DFT results

Within r²SCAN, a vacancy of N next to a vacancy of Si in β-Si3N4 (P63/m) (on the N site with 3 Si neighbours at a mean 1.73 Å, net spin 3 μB at charge +2 and 2 μB at charge +1) (remark: the same atoms are lower as another defect; the spin is unsure; one charge would lose its carrier to a band; such values missed their lab check) is found to have an effective mode energy in charge state +2, one-dimensional +2/+1 configuration coordinate of 50 meV, a ΔE_rel at q = +1, initial geometry q = +2 of 0.55 eV, a Huang–Rhys factor for lattice relaxation after the charge-state change +2 → +1, evaluated in charge state +1 of 8.3, an effective mode energy in charge state +1, one-dimensional +2/+1 configuration coordinate of 51 meV and a PL FWHM (0 K, electron capture, initial charge +2) of 0.46 eV.
Na_Hf in m-hafnium dioxide (μ_tot(q = -1) = 0 μB, μ_tot(q = -2) = 1 μB) was studied in HISS (remark: one charge is never the lowest (negative U); one vibration describes it poorly; such values missed their lab check), where its effective mode energy in charge state -1, one-dimensional -1/-2 configuration coordinate equals 66 meV, its Huang–Rhys factor for lattice relaxation after the charge-state change -1 → -2, evaluated in charge state -2 equals 92 and its effective mode energy in charge state -2, one-dimensional -1/-2 configuration coordinate equals 53 meV.
Be_Si in diamond cubic silicon (μ_tot(q = -1) = 1 μB, μ_tot(q = -2) = 0 μB) was studied in HSE (remark: such values missed their lab check), where its effective mode energy in charge state -1, one-dimensional -1/-2 configuration coordinate equals 28 meV, its ΔE_rel at q = -2, initial geometry q = -1 equals 0.16 eV, its Huang–Rhys factor for lattice relaxation after the charge-state change -1 → -2, evaluated in charge state -2 equals 4.3, its effective mode energy in charge state -2, one-dimensional -1/-2 configuration coordinate equals 36 meV and its PL FWHM (0 K, electron capture, initial charge -1) equals 0.18 eV.
Within HSE, V_In in monoclinic IGZO (InGaZnO₄) (P2/m) (cations ordered, In site, first shell of 6 O with mean distance 2.19 Å, m_tot = 2 μB at q = -1 and 1 μB at q = -2) (remark: one charge is never the lowest (negative U); such values missed their lab check) is found to have an effective mode energy in charge state -1, one-dimensional -1/-2 configuration coordinate of 27 meV, a ΔE_rel at q = -2, initial geometry q = -1 of 1.18 eV, a Huang–Rhys factor for lattice relaxation after the charge-state change -1 → -2, evaluated in charge state -2 of 32 and an effective mode energy in charge state -2, one-dimensional -1/-2 configuration coordinate of 33 meV.
Li on Ga's site next to interstitial H in wurtzite GaN (P63mc) (net spin 1 μB at charge 0 and 0 μB at charge -1) was studied in DD-r2SCAN (remark: such values missed their lab check), where its effective mode energy in charge state 0, one-dimensional 0/-1 configuration coordinate equals 35 meV, its ΔE_rel at q = -1, initial geometry q = 0 equals 0.75 eV, its Huang–Rhys factor for lattice relaxation after the charge-state change 0 → -1, evaluated in charge state -1 equals 17, its effective mode energy in charge state -1, one-dimensional 0/-1 configuration coordinate equals 40 meV and its PL FWHM (0 K, electron capture, initial charge 0) equals 0.46 eV.
Within r²SCAN, Al_In in cubic indium sesquioxide (In site in a shell of 6 O, mean radius 2.19 Å, charge states +1 and 0 with net moments of 1 μB and 0 μB respectively, the 0 state being metastable) (remark: such values missed their lab check) is found to have an effective mode energy in charge state +1, one-dimensional +1/0 configuration coordinate of 28 meV, a ΔE_rel at q = 0, initial geometry q = +1 of 1.09 eV, a Huang–Rhys factor for lattice relaxation after the charge-state change +1 → 0, evaluated in charge state 0 of 24 and an effective mode energy in charge state 0, one-dimensional +1/0 configuration coordinate of 42 meV.
Within r²SCAN, Cd_Si in alpha-quartz silicon dioxide (total magnetic moment 4 μB for q = +2 and 3 μB for q = +1, metastable configuration at q = +1) (remark: the same atoms are lower as another defect; the spin is unsure; one charge would lose its carrier to a band; such values missed their lab check) is found to have an effective mode energy in charge state +2, one-dimensional +2/+1 configuration coordinate of 20 meV, a ΔE_rel at q = +1, initial geometry q = +2 of 0.66 eV, a Huang–Rhys factor for lattice relaxation after the charge-state change +2 → +1, evaluated in charge state +1 of 18, an effective mode energy in charge state +1, one-dimensional +2/+1 configuration coordinate of 22 meV and a PL FWHM (0 K, electron capture, initial charge +2) of 0.51 eV.
Within HISS, Ni_Ge in diamond-cubic germanium (Fd3̄m) (μ_tot(q = 0) = 2 μB, μ_tot(q = -1) = 1 μB) (remark: the spin is unsure; such values missed their lab check) is found to have an effective mode energy in charge state 0, one-dimensional 0/-1 configuration coordinate of 11 meV, a ΔE_rel at q = -1, initial geometry q = 0 of 0.10 eV, a Huang–Rhys factor for lattice relaxation after the charge-state change 0 → -1, evaluated in charge state -1 of 7.9, an effective mode energy in charge state -1, one-dimensional 0/-1 configuration coordinate of 12 meV and a PL FWHM (0 K, electron capture, initial charge 0) of 0.05 eV.
Mn_Hf in monoclinic ordered Hf₀.₅Zr₀.₅O₂ (Pc) (μ_tot(q = +1) = 2 μB, μ_tot(q = 0) = 3 μB) was studied in r²SCAN (remark: the spin is unsure; may be a broken-symmetry spin state; such values missed their lab check), where its effective mode energy in charge state +1, one-dimensional +1/0 configuration coordinate equals 25 meV, its ΔE_rel at q = 0, initial geometry q = +1 equals 0.95 eV, its Huang–Rhys factor for lattice relaxation after the charge-state change +1 → 0, evaluated in charge state 0 equals 26, its effective mode energy in charge state 0, one-dimensional +1/0 configuration coordinate equals 29 meV and its PL FWHM (0 K, electron capture, initial charge +1) equals 0.49 eV.
B_Si in 4H-silicon carbide (hexagonal Si site, spin moment 1 μB in charge state 0 and 0 μB in charge state -1) was studied in r²SCAN (remark: such values missed their lab check), where its effective mode energy in charge state 0, one-dimensional 0/-1 configuration coordinate equals 34 meV, its ΔE_rel at q = -1, initial geometry q = 0 equals 0.97 eV, its Huang–Rhys factor for lattice relaxation after the charge-state change 0 → -1, evaluated in charge state -1 equals 13, its effective mode energy in charge state -1, one-dimensional 0/-1 configuration coordinate equals 75 meV and its PL FWHM (0 K, electron capture, initial charge 0) equals 0.56 eV.
Fe_Ga in beta-gallia (at the Ga site with 6 O neighbors (average distance 2.00 Å), spin moment 4 μB in the +1 charge state and 5 μB in the 0 charge state) was studied in HSE (remark: the spin is unsure; such values missed their lab check), where its effective mode energy in charge state +1, one-dimensional +1/0 configuration coordinate equals 38 meV, its ΔE_rel at q = 0, initial geometry q = +1 equals 1.18 eV, its Huang–Rhys factor for lattice relaxation after the charge-state change +1 → 0, evaluated in charge state 0 equals 26, its effective mode energy in charge state 0, one-dimensional +1/0 configuration coordinate equals 40 meV and its PL FWHM (0 K, electron capture, initial charge +1) equals 0.60 eV.
V_Zr in monoclinic zirconium oxide (P2₁/c) (total magnetic moment 0 μB for q = -2 and 1 μB for q = -3, metastable configuration at q = -2) was studied in r²SCAN (remark: one charge is never the lowest (negative U); one vibration describes it poorly; such values missed their lab check), where its effective mode energy in charge state -2, one-dimensional -2/-3 configuration coordinate equals 46 meV and its effective mode energy in charge state -3, one-dimensional -2/-3 configuration coordinate equals 30 meV.
Mn_Zn in wurtzite zinc(II) oxide (P6₃mc) (μ_tot(q = +2) = 3 μB, μ_tot(q = +1) = 4 μB) was studied in DD-r2SCAN (remark: such values missed their lab check), where its effective mode energy in charge state +2, one-dimensional +2/+1 configuration coordinate equals 45 meV, its ΔE_rel at q = +1, initial geometry q = +2 equals 1.29 eV, its Huang–Rhys factor for lattice relaxation after the charge-state change +2 → +1, evaluated in charge state +1 equals 27 and its effective mode energy in charge state +1, one-dimensional +2/+1 configuration coordinate equals 45 meV.